{"compound": "Fe5Co3", "space_group": "Im-3m", "system": "Ni substituting for Co, 1 in 12", "method": "PET-OMat-S (machine-learned potential)", "ΔE_sub [eV]": 0.27}
{"compound": "ordered Sb2S0.5Te2.5", "space_group": "P1", "system": "Br at the Te position (site 3 of 5), on 1 of 15 sublattice sites", "method": "r2SCAN+D4", "remark": "doubtful: it includes the strain energy of another functional's geometry", "ΔE_sub [eV]": -0.20}
{"compound": "CoNi2Si6", "space_group": "P-3m1", "system": "Ge substituting for Si (next to 3 Co, 1 Ni and 6 Si), 1 in 24", "method": "PET-OMat-S (machine-learned potential)", "ΔE_sub [eV]": 0.62}
{"compound": "Ge1 Mg2 O6 Ti1", "space_group": "R3", "system": "Bi at the Ti position, on 1 of 4 sublattice sites", "method": "revPBE", "remark": "doubtful: it includes the strain energy of another functional's geometry", "ΔE_sub [eV]": 7.94}
{"compound": "Si (silicon)", "space_group": "P-1", "system": "substitutional B dopant (site 2 of 4), on 1 of 32 sublattice sites", "method": "PBEsol", "remark": "doubtful: it includes the strain energy of another functional's geometry", "ΔE_sub [eV]": 1.02}
{"compound": "barium strontium niobium oxide Ba3SrNb2O9", "space_group": "P-3m1", "system": "Ti at the Nb position, on 1 of 4 sublattice sites", "method": "PBE", "remark": "doubtful", "ΔE_sub [eV]": 1.57}
{"compound": "Co2Si", "space_group": "Pnma", "system": "Ni substituting for Co (site 1 of 2), 1 in 16", "method": "SevenNet-0 (machine-learned potential)", "ΔE_sub [eV]": -0.23}
{"compound": "ordered Hf0.125Ti0.875Si", "space_group": "Pm", "system": "Nb at the Ti position (site 7 of 7), on 1 of 14 sublattice sites", "method": "r2SCAN+D3(BJ)", "remark": "doubtful: it includes the strain energy of another functional's geometry", "ΔE_sub [eV]": 0.24}
{"compound": "In4TeSe2S", "space_group": "P3m1", "system": "P substituting for Te, 1 in 4", "method": "PBE+D3(BJ)", "ΔE_sub [eV]": 1.14}
{"compound": "AuInGa", "space_group": "F-43m", "system": "Zn substituting for In, 1 in 8", "method": "PET-OMAD-S (machine-learned potential)", "ΔE_sub [eV]": 0.06}
{"compound": "2H-tungsten disulfide", "system": "As at the S position, on 1 of 16 sublattice sites", "method": "PW91", "remark": "doubtful: it includes the strain energy of another functional's geometry", "ΔE_sub [eV]": 2.03}
{"compound": "Hg3 Se1 Te2", "space_group": "I-4m2", "system": "S at the Se position, on 1 of 5 sublattice sites", "method": "PBE+D3(BJ)", "remark": "doubtful: it includes the strain energy of another functional's geometry", "ΔE_sub [eV]": -0.06}
{"compound": "TaP (tantalum phosphide)", "space_group": "P-6m2", "system": "W at the Ta position, on 1 of 18 sublattice sites", "method": "PET-OMAD-S (machine-learned potential)", "ΔE_sub [eV]": 1.02}
{"compound": "ordered Ta0.25Nb0.75C", "space_group": "Pmm2", "system": "Mo at the Ta position, on 1 of 4 sublattice sites", "method": "r2SCAN", "remark": "doubtful: it includes the strain energy of another functional's geometry", "ΔE_sub [eV]": 1.29}
{"compound": "ordered Al0.2Sc0.8N", "space_group": "I4/m", "system": "S at the N position (next to 2 Al and 4 Sc), on 1 of 15 sublattice sites", "method": "PBEsol", "ΔE_sub [eV]": 1.14}
{"compound": "Hf3N4 (hafnium(IV) nitride)", "space_group": "I41/amd", "system": "Al at the Hf position (4-fold site), on 1 of 12 sublattice sites", "method": "PBE", "remark": "doubtful: it includes the strain energy of another functional's geometry", "ΔE_sub [eV]": 3.22}